- Ti<sub>6</sub>InBi in Pm-3: WC electronic density of states near the Fermi level (within about 0.2 eV) 1.684 states/eV per atom
- TaMo<sub>2</sub>B<sub>2</sub> in P4/mbm: HISS electronic density of states near the Fermi level (within about 0.2 eV) 0.344 states/eV per atom
- Ti<sub>3</sub>SeTe<sub>5</sub> in P3m1, +3% shear strain between [1-100] and [11-20]: r2SCAN+D3(BJ) electronic density of states near the Fermi level (within about 0.2 eV) 0.404 states/eV per atom, strain energy per atom 2.325 meV/atom, tangential stress 1.000 GPa
- KCaTi<sub>2</sub>O<sub>6</sub> in P4/mmm: PBEsol electronic density of states near the Fermi level (within about 0.2 eV) 0.439 states/eV per atom
- Nb2C in P-3m1: r²SCAN electronic density of states near the Fermi level (within about 0.2 eV) 0.331 states/eV per atom, average band velocity magnitude at E<sub>F</sub> 3.376 10⁵ m/s
- Hf<sub>2</sub>InC MAX phase, -1% uniaxial strain along [1-100]: r²SCAN electronic density of states near the Fermi level (within about 0.2 eV) 0.235 states/eV per atom, strain energy per atom 1.508 meV/atom, applied uniaxial stress (σ > 0 for tension) -2.743 GPa
- Fe<sub>5</sub>Pt<sub>2</sub> in C2/m: LDA electronic density of states near the Fermi level (within about 0.2 eV) 0.893 states/eV per atom, DOS spin polarization near E<sub>F</sub> -29.65 %, highest spin magnetic moment among all atomic sites 2.720 μ_B
- Ni4Ru3Al in Pmmm: LDA electronic density of states near the Fermi level (within about 0.2 eV) 1.187 states/eV per atom
- Ti<sub>3</sub>Rh<sub>2</sub>Cu<sub>2</sub>Al in Pmm2, +2.4% biaxial strain in the (001) plane, other dimensions held: LAK electronic density of states near the Fermi level (within about 0.2 eV) 0.827 states/eV per atom
- Ta<sub>2</sub>In in I4/mmm: r2SCAN+SOC electronic density of states near the Fermi level (within about 0.2 eV) 0.716 states/eV per atom, average band velocity magnitude at E<sub>F</sub> 3.870 10⁵ m/s
- Mo<sub>6</sub>RhPd in Pm-3: optB88-vdW electronic density of states near the Fermi level (within about 0.2 eV) 1.219 states/eV per atom
- Hf3NbCN3 in Amm2: HSE06 electronic density of states near the Fermi level (within about 0.2 eV) 0.252 states/eV per atom
- Ti<sub>2</sub>N<sub>2</sub>S in P-3m1: r²SCAN electronic density of states near the Fermi level (within about 0.2 eV) 0.034 states/eV per atom, modulus of rigidity (Hill average) 86.76 GPa, VRH Young's modulus 224.4 GPa, elastic stiffness constant C<sub>11</sub> 296.8 GPa, elastic stiffness constant C<sub>12</sub> 144.4 GPa, elastic stiffness constant C<sub>13</sub> 112.6 GPa
- PtNi3Ge4 in Pm, +4.5% uniaxial strain along [010], other dimensions held: PBEsol electronic density of states near the Fermi level (within about 0.2 eV) 0.346 states/eV per atom, strain energy per atom 16.93 meV/atom, applied uniaxial stress (σ > 0 for tension) 8.424 GPa
- Ti<sub>2</sub>FeIr in P4/mmm: LDA electronic density of states near the Fermi level (within about 0.2 eV) 0.835 states/eV per atom, average band velocity magnitude at E<sub>F</sub> 3.059 10⁵ m/s, DOS spin polarization near E<sub>F</sub> 32.54 %, highest spin magnetic moment among all atomic sites 0.715 μ_B
- Zr<sub>7</sub>Mo in P4/mmm: r²SCAN electronic density of states near the Fermi level (within about 0.2 eV) 1.480 states/eV per atom